DFT results

PBE0-D3(BJ)//ωB97X-D3(BJ) run on gaseous Re(O)H, name: hydridooxorhenium (remark: not checked against measurements; a ground state's spin is unsure) finished: IP_vert = 8.72 eV, first adiabatic ionization energy = 8.59 eV, electron affinity (vertical) = 1.19 eV, adiabatic electron affinity (AEA) = 1.29 eV
HSE06 run on diamond cubic Si in Fd-3m, As on Si's site next to C on Si's site, net spin 0 μB at charge +1 and 1 μB at charge 0 (remark: the pair isn't bound at some charges) finished: transition level ε(0/+) measured from the VBM = 0.66 eV, transition level ε(0/+) measured down from the CBM = 0.48 eV
PBEsol on rescaled r2SCAN geometries run on Ru in P63/mmc, free-standing 0.21 nm thick (0001) film, 1 atomic layer (remark: this method missed its lab check on elements' work functions) finished: work function = 5.51 eV
HSE06 run on baddeleyite (ZrO₂), silicon-for-zirconium substitution (Si(Zr)), charge -1, spin 1/2, about C1 symmetry, nucleus: O with 1 Si at 1.66 Å and 2 Zr at 2.13 to 2.22 Å, 1.66 Å from the atom with the most spin finished: integrated p spin density inside the atomic PAW sphere = 0.036 electrons
r2SCAN run on Au in Fm-3m, in tension along [100], other stresses relaxed finished: energy relative to the unstrained structure at 1% tensile strain = 0.2 meV per atom, energy relative to the unstrained structure at 2.5% tensile strain = 1.0 meV per atom, energy relative to the unstrained structure at 5% tensile strain = 4.8 meV per atom, energy relative to the unstrained structure at 7.5% tensile strain = 12.1 meV per atom
r2SCAN-D4//ωB97X-D3(BJ) run on the gas-phase dissociative ionization e⁻ + Hf(SMe)4 → Hf(SMe)3 + SMe⁺ + 2 e⁻ (remark: not checked against measurements) finished: thermochemical threshold at 0 K = 12.97 eV
ωB97M-V/C-PCM//B3LYP-D4 run on reaction of H₂O₂ with SiH(GeH₃)₃ in water to give H₂O and SiH(GeH₃)₂(OGeH₃), solutes in molecular (undissociated) form, 1 M in pure water, implicit solvation only (remark: checked against only a few measurements) finished: reaction Gibbs energy Δ_rG at 25 °C = -405.4 kJ/mol
PBEsol on rescaled r2SCAN geometries run on Mo in Im-3m, #229, isolated 2.37 nm thick (100) slab, 15 atomic layers thick, [001] transport direction, T = 300 K (remark: not checked against measurements) finished: ballistic conductance per unit width G/W = 25.6 G₀/nm, ballistic electrical conductance divided by cross-section area = 0.844 ×10¹⁵ S/m², bulk-normalized ballistic conductance per area = 0.643, σ/σ_bulk in the constant relaxation time approximation with τ = τ_bulk = 0.420